Relaxed structures from a DFT study of the reaction Si2H6* → SiH3SiH2* + H* on Rh(211) precovered with 1.7 hfac per nm²

They can include metastable forms and reference structures, such as a clean host or a free molecule. Learned potentials proposed many of the starting structures, and made any amorphous part.

A slab (C15F18H3O6Rh120), relaxed in rev-vdW-DF2 with the first 60 atoms held:
162
Lattice="13.4753 0 0 -2.6951 13.2031 0 0 0 27.5" pbc="T T F"
Rh 6.738 0 6
Rh -0.27 1.32 6
Rh 6.199 2.641 6
Rh -0.808 3.961 6
Rh 5.66 5.281 6
Rh -1.347 6.601 6
Rh 5.121 7.922 6
Rh -1.887 9.242 6
Rh 4.582 10.562 6
Rh -2.426 11.883 6
Rh 2.156 0.44 6.778
Rh 8.624 1.76 6.778
Rh 1.617 3.081 6.778
Rh 8.085 4.401 6.778
Rh 1.078 5.721 6.778
Rh 7.546 7.042 6.778
Rh 0.539 8.362 6.778
Rh 7.007 9.682 6.778
Rh 0 11.002 6.778
Rh 6.468 12.323 6.778
Rh 11.05 0.88 7.556
Rh 4.043 2.2 7.556
Rh 10.511 3.521 7.556
Rh 3.504 4.841 7.556
Rh 9.972 6.161 7.556
Rh 2.965 7.482 7.556
Rh 9.433 8.802 7.556
Rh 2.426 10.122 7.556
Rh 8.894 11.443 7.556
Rh 1.887 12.763 7.556
Rh 0 0 8.334
Rh 6.468 1.32 8.334
Rh -0.539 2.641 8.334
Rh 5.929 3.961 8.334
Rh -1.078 5.281 8.334
Rh 5.39 6.601 8.334
Rh -1.617 7.922 8.334
Rh 4.851 9.242 8.334
Rh -2.156 10.562 8.334
Rh 4.312 11.883 8.334
Rh 8.894 0.44 9.112
Rh 1.887 1.76 9.112
Rh 8.355 3.081 9.112
Rh 1.347 4.401 9.112
Rh 7.816 5.721 9.112
Rh 0.808 7.042 9.112
Rh 7.277 8.362 9.112
Rh 0.27 9.682 9.112
Rh 6.738 11.002 9.112
Rh -0.269 12.323 9.112
Rh 4.312 0.88 9.89
Rh 10.78 2.2 9.89
Rh 3.773 3.521 9.89
Rh 10.241 4.841 9.89
Rh 3.234 6.161 9.89
Rh 9.702 7.482 9.89
Rh 2.695 8.802 9.89
Rh 9.163 10.122 9.89
Rh 2.156 11.443 9.89
Rh 8.624 12.763 9.89
Rh 6.18 2.639 10.649
Rh 5.104 7.919 10.647
Rh 11.563 9.235 10.646
Rh 11.029 11.882 10.646
Rh 13.185 1.321 10.654
Rh 12.638 3.956 10.663
Rh 5.641 5.274 10.653
Rh 12.107 6.593 10.653
Rh 4.564 10.56 10.652
Rh 4.017 13.2 10.653
Rh 2.138 0.434 11.387
Rh 8.597 1.757 11.401
Rh 1.59 3.082 11.398
Rh 8.062 4.402 11.424
Rh 1.053 5.717 11.392
Rh 7.52 7.032 11.415
Rh 0.51 8.356 11.401
Rh 6.994 9.676 11.387
Rh -0.03 10.993 11.4
Rh 6.444 12.322 11.395
Rh 11.053 0.883 12.218
Rh 4.043 2.2 12.183
Rh 3.504 4.867 12.212
Rh 9.97 6.145 12.196
Rh 2.965 7.49 12.178
Rh 9.44 8.804 12.22
Rh 2.43 10.116 12.206
Rh 8.897 11.444 12.178
Rh 1.888 12.731 12.214
Rh 10.514 3.505 12.251
Rh 0.016 0.011 13.006
Rh 6.452 1.314 13.023
Rh -0.526 2.646 13.033
Rh 5.929 3.962 13.022
Rh -1.07 5.275 13.032
Rh 5.385 6.611 13.005
Rh -1.607 7.921 13.015
Rh 4.867 9.242 13.011
Rh 11.314 10.57 13.005
Rh 4.322 11.875 13.028
Rh 8.848 0.434 13.691
Rh 1.876 1.761 13.688
Rh 8.321 3.041 13.688
Rh 1.358 4.411 13.703
Rh 7.788 5.736 13.744
Rh 0.779 7.024 13.683
Rh 7.29 8.389 13.689
Rh 0.23 9.693 13.689
Rh 6.707 10.992 13.679
Rh -0.284 12.328 13.691
Rh 4.253 0.887 14.418
Rh 3.735 3.49 14.422
Rh 9.711 7.483 14.444
Rh 10.736 2.167 14.477
Rh 10.176 4.822 14.517
Rh 3.202 6.16 14.489
Rh 2.64 8.777 14.458
Rh 9.123 10.134 14.465
Rh 2.129 11.446 14.464
Rh 8.59 12.736 14.464
O 7.278 5.585 15.804
O 3.61 6.879 16.322
C 3.411 8.194 16.336
O 9.625 10.797 16.288
C 9.433 12.109 16.314
C 10.311 5.85 16.446
O 9.91 7.107 16.392
F -1.67 12.375 16.403
C 9.408 4.706 16.548
C 7.972 4.83 16.524
F 5.78 8.438 16.501
C 2.027 8.678 16.515
O 1.907 11.104 16.51
C 8.059 12.613 16.513
F -0.171 0.988 16.641
O 10.606 1.821 16.556
F -0.882 6.543 16.58
F 4.604 10.275 16.647
H 1.347 7.862 16.787
H 7.376 11.808 16.814
C 4.609 8.951 16.933
C 10.643 12.861 16.89
F 12.178 4.438 17.017
C 1.579 9.975 16.956
C 10.417 0.699 17.077
F 7.378 2.604 17.093
H 9.795 3.845 17.099
C 11.686 5.694 17.119
F 5.859 4.144 17.411
C 7.173 3.898 17.468
F -0.702 9.592 17.452
C 0.466 9.973 18.032
F 10.672 12.703 18.236
F 8.459 0.149 18.297
F 4.587 8.833 18.284
C 9.701 0.674 18.447
F 11.591 5.989 18.437
F 0.298 11.183 18.575
F 7.583 4.031 18.746
F 9.59 1.9 18.976
F 0.745 9.091 19.018
F 7.682 13.095 19.315
